Pd8CuTe2 [Immm] by r²SCAN => unscreened Drude plasma energy 3.74 eV, minimum principal-axis bare plasma energy ħω_p,min 3.21 eV, plasmonic FOM (−Re ε/Im ε) at 633 nm 0.44, solar absorptivity of the opaque material 35 %, visible light transmittance of a 10 nm film 25 %, spectral extent of optical hyperbolicity 0.00 eV
Mg7Pd2Zn2 [C2/m] by r²SCAN => unscreened Drude plasma energy 6.02 eV, minimum principal-axis bare plasma energy ħω_p,min 5.36 eV, position of the lowest plasmon resonance 11.67 eV, plasmonic FOM (−Re ε/Im ε) at 633 nm 1.0, solar absorptivity of the opaque material 24 %, visible light transmittance of a 10 nm film 23 %
Sc<sub>3</sub>Cu<sub>4</sub>Ge<sub>2</sub>Si<sub>2</sub> [Immm] by r²SCAN => unscreened Drude plasma energy 3.15 eV, minimum principal-axis bare plasma energy ħω_p,min 2.35 eV, position of the lowest plasmon resonance 16.65 eV, solar absorptivity of the opaque material 50 %, visible light transmittance of a 10 nm film 21 %, spectral extent of optical hyperbolicity 0.00 eV
Ti5ZnBi3 [P63/mcm] by r²SCAN => unscreened Drude plasma energy 2.27 eV, position of the lowest plasmon resonance 17.05 eV, solar absorptivity of the opaque material 47 %, visible light transmittance of a 10 nm film 29 %, spectral extent of optical hyperbolicity 0.00 eV, avg. Im ε<sub>inter</sub> for λ from 800 to 2500 nm 38
Au<sub>2</sub>AgAl [P4/mmm] by r²SCAN => unscreened Drude plasma energy 7.81 eV, minimum principal-axis bare plasma energy ħω_p,min 7.06 eV, plasmonic FOM (−Re ε/Im ε) at 633 nm 1.4, solar absorptivity of the opaque material 20 %, visible light transmittance of a 10 nm film 24 %, spectral extent of optical hyperbolicity 0.00 eV
InSn4Bi [C2/m] by r²SCAN => unscreened Drude plasma energy 5.83 eV, minimum principal-axis bare plasma energy ħω_p,min 5.62 eV, position of the lowest plasmon resonance 13.13 eV, plasmonic FOM (−Re ε/Im ε) at 633 nm 1.4, solar absorptivity of the opaque material 16 %, visible light transmittance of a 10 nm film 13 %
Y<sub>2</sub>RhIr<sub>3</sub> [R-3m] by r²SCAN => unscreened Drude plasma energy 2.82 eV, position of the lowest plasmon resonance 14.31 eV, plasmonic FOM (−Re ε/Im ε) at 633 nm 0.26, solar absorptivity of the opaque material 34 %, visible light transmittance of a 10 nm film 14 %, spectral extent of optical hyperbolicity 0.00 eV
Ta<sub>2</sub>Pt<sub>9</sub>In [P4/mmm] by r²SCAN => unscreened Drude plasma energy 2.33 eV, minimum principal-axis bare plasma energy ħω_p,min 1.82 eV, solar absorptivity of the opaque material 43 %, visible light transmittance of a 10 nm film 12 %, spectral extent of optical hyperbolicity 0.00 eV, avg. Im ε<sub>inter</sub> for λ from 800 to 2500 nm 29
Y<sub>2</sub>Zn<sub>2</sub>Ge<sub>3</sub> [Cmcm] by r²SCAN => unscreened Drude plasma energy 2.32 eV, minimum principal-axis bare plasma energy ħω_p,min 2.05 eV, position of the lowest plasmon resonance 15.31 eV, solar absorptivity of the opaque material 44 %, visible light transmittance of a 10 nm film 22 %, spectral extent of optical hyperbolicity 0.00 eV
ordered In<sub>0.5</sub>Ga<sub>0.5</sub> [Pmmm] by r²SCAN => unscreened Drude plasma energy 11.09 eV, minimum principal-axis bare plasma energy ħω_p,min 10.81 eV, position of the lowest plasmon resonance 12.10 eV, plasmonic FOM (−Re ε/Im ε) at 633 nm 2.4, solar absorptivity of the opaque material 10 %, visible light transmittance of a 10 nm film 11 %
ScMgRhGa [F-43m] by r²SCAN => unscreened Drude plasma energy 5.98 eV, position of the lowest plasmon resonance 13.69 eV, plasmonic FOM (−Re ε/Im ε) at 633 nm 0.29, solar absorptivity of the opaque material 37 %, visible light transmittance of a 10 nm film 44 %, avg. Im ε<sub>inter</sub> for λ from 800 to 2500 nm 33
ScIr3B3 [P63/m] by r²SCAN => unscreened Drude plasma energy 4.07 eV, minimum principal-axis bare plasma energy ħω_p,min 2.08 eV, solar absorptivity of the opaque material 44 %, visible light transmittance of a 10 nm film 24 %, spectral extent of optical hyperbolicity 0.00 eV, avg. Im ε<sub>inter</sub> for λ from 800 to 2500 nm 34
full-Heusler Co<sub>2</sub>FeSn by r²SCAN => unscreened Drude plasma energy 6.06 eV, position of the lowest plasmon resonance 1.14 eV, transparency bandwidth above the plasmon resonance 0.07 eV, plasmonic FOM (−Re ε/Im ε) at 633 nm 0.24, solar absorptivity of the opaque material 41 %, visible light transmittance of a 10 nm film 27 %
Ru<sub>2</sub>GaGe [Fm-3m] by r²SCAN => unscreened Drude plasma energy 7.10 eV, position of the lowest plasmon resonance 1.68 eV, transparency bandwidth above the plasmon resonance 0.00 eV, solar absorptivity of the opaque material 40 %, visible light transmittance of a 10 nm film 33 %, avg. Im ε<sub>inter</sub> for λ from 800 to 2500 nm 4.6
TiPdCuSn [F-43m] by r²SCAN => unscreened Drude plasma energy 4.16 eV, position of the lowest plasmon resonance 13.83 eV, solar absorptivity of the opaque material 52 %, visible light transmittance of a 10 nm film 36 %, avg. Im ε<sub>inter</sub> for λ from 800 to 2500 nm 19
SrRhZn [P4/nmm] by r²SCAN => unscreened Drude plasma energy 3.92 eV, minimum principal-axis bare plasma energy ħω_p,min 3.10 eV, position of the lowest plasmon resonance 10.26 eV, solar absorptivity of the opaque material 49 %, visible light transmittance of a 10 nm film 30 %, spectral extent of optical hyperbolicity 0.00 eV
Mg<sub>4</sub>InSn [P4/mmm] by r²SCAN => unscreened Drude plasma energy 4.17 eV, minimum principal-axis bare plasma energy ħω_p,min 3.68 eV, position of the lowest plasmon resonance 1.39 eV, transparency bandwidth above the plasmon resonance 0.00 eV, solar absorptivity of the opaque material 48 %, visible light transmittance of a 10 nm film 15 %
TiNb<sub>2</sub>Ga [P4/mmm] by r²SCAN => unscreened Drude plasma energy 4.60 eV, minimum principal-axis bare plasma energy ħω_p,min 3.64 eV, position of the lowest plasmon resonance 18.80 eV, solar absorptivity of the opaque material 38 %, visible light transmittance of a 10 nm film 17 %, spectral extent of optical hyperbolicity 0.00 eV
Fe<sub>3</sub>Ir [Immm] by r²SCAN => unscreened Drude plasma energy 5.32 eV, minimum principal-axis bare plasma energy ħω_p,min 5.05 eV, position of the lowest plasmon resonance 15.40 eV, plasmonic FOM (−Re ε/Im ε) at 633 nm 0.06, solar absorptivity of the opaque material 39 %, visible light transmittance of a 10 nm film 22 %
CaMgPtIn [Amm2] by r²SCAN => unscreened Drude plasma energy 4.02 eV, minimum principal-axis bare plasma energy ħω_p,min 3.20 eV, position of the lowest plasmon resonance 11.20 eV, plasmonic FOM (−Re ε/Im ε) at 633 nm 0.46, solar absorptivity of the opaque material 37 %, visible light transmittance of a 10 nm film 36 %
Pd<sub>8</sub>GeP<sub>2</sub> [C2/m] by r²SCAN => unscreened Drude plasma energy 4.32 eV, minimum principal-axis bare plasma energy ħω_p,min 3.50 eV, position of the lowest plasmon resonance 16.60 eV, plasmonic FOM (−Re ε/Im ε) at 633 nm 0.10, solar absorptivity of the opaque material 42 %, visible light transmittance of a 10 nm film 27 %
La<sub>3</sub>P<sub>2</sub>S [P-3m1] by r2SCAN+rVV10 => unscreened Drude plasma energy 3.68 eV, minimum principal-axis bare plasma energy ħω_p,min 3.40 eV, position of the lowest plasmon resonance 1.27 eV, transparency bandwidth above the plasmon resonance 0.50 eV, solar absorptivity of the opaque material 63 %, visible light transmittance of a 10 nm film 57 %
La<sub>2</sub>ScPt<sub>3</sub>Si<sub>4</sub> [P-4m2] by r²SCAN => unscreened Drude plasma energy 3.59 eV, minimum principal-axis bare plasma energy ħω_p,min 1.88 eV, position of the lowest plasmon resonance 15.61 eV, solar absorptivity of the opaque material 48 %, visible light transmittance of a 10 nm film 31 %, spectral extent of optical hyperbolicity 0.00 eV
V<sub>2</sub>IrC [R-3m] by r²SCAN => unscreened Drude plasma energy 5.32 eV, minimum principal-axis bare plasma energy ħω_p,min 3.04 eV, position of the lowest plasmon resonance 12.23 eV, plasmonic FOM (−Re ε/Im ε) at 633 nm 0.14, solar absorptivity of the opaque material 35 %, visible light transmittance of a 10 nm film 13 %
C<sub>20</sub>H<sub>28</sub>AuS<sub>6</sub> [P-1] by r2SCAN+rVV10 => unscreened Drude plasma energy 0.72 eV, minimum principal-axis bare plasma energy ħω_p,min 0.01 eV, position of the lowest plasmon resonance 0.50 eV, interband transition threshold 0.70 eV, transparency bandwidth above the plasmon resonance 0.20 eV, solar absorptivity of the opaque material 86 %
CaYCuGa [F-43m] by r²SCAN => unscreened Drude plasma energy 4.63 eV, position of the lowest plasmon resonance 11.70 eV, solar absorptivity of the opaque material 45 %, visible light transmittance of a 10 nm film 31 %, avg. Im ε<sub>inter</sub> for λ from 800 to 2500 nm 21
La6Ag5 [Immm] by r²SCAN => unscreened Drude plasma energy 2.94 eV, minimum principal-axis bare plasma energy ħω_p,min 2.56 eV, position of the lowest plasmon resonance 10.53 eV, plasmonic FOM (−Re ε/Im ε) at 633 nm 0.50, solar absorptivity of the opaque material 40 %, visible light transmittance of a 10 nm film 37 %
Pd<sub>6</sub>SnAs [P4/mmm] by r²SCAN => unscreened Drude plasma energy 3.22 eV, minimum principal-axis bare plasma energy ħω_p,min 2.99 eV, position of the lowest plasmon resonance 14.04 eV, plasmonic FOM (−Re ε/Im ε) at 633 nm 0.15, solar absorptivity of the opaque material 37 %, visible light transmittance of a 10 nm film 14 %
BaCa<sub>2</sub>Si<sub>6</sub> [Immm] by r²SCAN => unscreened Drude plasma energy 2.44 eV, minimum principal-axis bare plasma energy ħω_p,min 2.09 eV, position of the lowest plasmon resonance 13.06 eV, solar absorptivity of the opaque material 53 %, visible light transmittance of a 10 nm film 34 %, spectral extent of optical hyperbolicity 0.00 eV
BaMg<sub>2</sub>Zn [R3m] by r²SCAN => unscreened Drude plasma energy 3.64 eV, minimum principal-axis bare plasma energy ħω_p,min 2.43 eV, position of the lowest plasmon resonance 8.89 eV, plasmonic FOM (−Re ε/Im ε) at 633 nm 0.26, solar absorptivity of the opaque material 39 %, visible light transmittance of a 10 nm film 35 %
MoIrZn<sub>2</sub> [P4mm] by r²SCAN => unscreened Drude plasma energy 4.74 eV, minimum principal-axis bare plasma energy ħω_p,min 4.27 eV, position of the lowest plasmon resonance 14.91 eV, solar absorptivity of the opaque material 46 %, visible light transmittance of a 10 nm film 14 %, spectral extent of optical hyperbolicity 0.00 eV
Pt<sub>3</sub>ZnAl<sub>2</sub> [P4/mmm] by r²SCAN => unscreened Drude plasma energy 7.02 eV, minimum principal-axis bare plasma energy ħω_p,min 5.92 eV, position of the lowest plasmon resonance 19.12 eV, plasmonic FOM (−Re ε/Im ε) at 633 nm 0.28, solar absorptivity of the opaque material 36 %, visible light transmittance of a 10 nm film 39 %